Calculated properties

## TiNb3Co7Ni in R3m, no. 160
GGA-PBEsol results
mass density: 9.123 g/cm³
average nearest-neighbor distance ⟨dNN⟩: 2.449 angstrom
cell length a: 4.688 angstrom
c: 22.89 angstrom
average Ni-site bond length (6 nearest neighbors): 2.347 angstrom

## Co4Mn3Fe in Im-3m, no. 229
GGA-PBEsol results
mass density: 8.527 g/cm³
average nearest-neighbor distance ⟨dNN⟩: 2.435 angstrom
cell length a: 5.623 angstrom
average Co-site bond length (12 nearest neighbors): 2.560 angstrom